Simulation summary

* tetragonal (P42/nmc) HfO2 with Tb on 18.8% of the cation sites and compensating vacancies on 4.69% of the O sites, stress-free, one quasi-random Hf26Tb6O61 cell: r2SCAN+rVV10 (remark: not checked against measurements; the tetragonal cell is distorted, and is tetragonal only on average; nearer to cubic than to tetragonal) pseudocubic lattice parameter, shortest axis 5.127 Å, length of the middle pseudocubic axis 5.127 Å, longest edge of the pseudocubic cell 5.130 Å
* adsorbate-free Pt (111) facet, surface Pt atom (bonded to H and 9 Pt; 0.1 Å above the adsorbate-free surface's top heavy atom; one of 3 alike) beside the adsorbed product of the step N2H4 → NHNH2* + H* (N2H4 dissociates at a bond to H), coverage 0.94 × 10¹⁴ cm⁻²: RPBE ΔSCF on r2SCAN+rVV10 geometries (remark: the program warned about the relaxation's electronic state; the product may have lower forms) EB(Pt 4f7/2) (EF = 0, calibrated to one experimental line) 70.86 eV, Pt 4f7/2 core-level shift with respect to the substrate line -0.20 eV
* β-Ga2O3, substitutional magnesium impurity at the gallium site next to a substitutional magnesium impurity at the gallium site, charge +1, spin 3/2, on the Ga site with 6 O at a mean 2.00 Å and the Ga site with 6 O at a mean 2.00 Å, about C1 symmetry, nucleus: Mg with 6 O at 1.97 to 2.15 Å, part of the defect, 2.15 Å from the atom with the most spin: DD-PBE0 on HSE06 geometries ²⁵Mg NQCC -10.0 MHz, atomic spin population (Voronoi partitioning) -0.007 electrons
* decomposition of SiBrCl2* into SiBrCl* and Cl* over the Mo/Si-terminated (110) facet of MoSi2 in its tetragonal phase: RPBE//rev-vdW-DF2 forward activation barrier from the adsorbed reactant 0.12 eV